DFT results

Q: What does HSE06 give for SnCdRbCsTe₄ (I222)?
A: The theoretical Eg (direct) is 1.97 eV and the theoretical SOC-corrected band gap is 1.28 eV.

Q: What does Boltzmann equation in the hybrid HSE06, with Mn's mass set to 24.3 give for magnesium manganese oxide (MgMnO₂) (R3̄m) (temperature: 300, grain: 20, mass of: Mn, mass: 24.3)?
A: The phonon ⟨Γ/ω⟩ at 300 K (HSE06, BTE, modified mass for one element) is 1.63 %, the relative coherence contribution to the lattice thermal conductivity at 300 K (BTE, HSE06, mass of one element modified) is 2.25 %, the 4ph share of the total scattering rate of heat-carrying phonons at 300 K (HSE06 phonon BTE, mass substitution on one element) is 15.2 % and the Λ50% of κL accumulation (300 K, BTE, HSE06, one element's mass changed) is 16.9 nm.

Q: What does r2SCAN give for zirconium indium antimonide (Zr₆InSb) (Pm3̄)?
A: The maximum local magnetic moment is 0.15 μB, the μ0M is 0.12 T, the Fermi-level spin polarization magnitude is 8 % and the energy advantage of parallel spin alignment over the best alternative arrangement is 6 meV per magnetic atom.

Task: estimate the r²SCAN, for the best-conducting or the mean polarisation result for intermetallic Cs₃Pt₃In₅ (P6̄m2) (remark: above a zero of ε1 at 0.74 eV that is too damped to count).
Answer: lowest plasmon energy (best-conducting or mean polarization) 2.91 eV

Q: What does r2SCAN give for intermetallic MoReOs₆ (P6̄m2)?
A: The theoretical band gap Eg is 0.00 eV.

Task: estimate the r²SCAN+rVV10 result for PbSbSeSF (C2/m).
Answer: formation energy from the elements -1.04 eV/atom

Q: What does HSE06 give for NbGeAs₃ (R3m)?
A: The calculated density is 5.87 g/cm3 and the energy above the lowest-energy combination of other phases is 254 meV per atom.

Task: estimate the r2SCAN result for GaZnPS (R3m) (temperature: 300, grain: 20).
Answer: phonon thermal conductivity along the c axis at 300 K from r2SCAN Boltzmann transport calculations 32.49 W/(m K)